Simulation summary

With r2SCAN, we obtain for TaV3O10 [P1] an average bond length from V to its 6 closest atoms of 1.918 Å.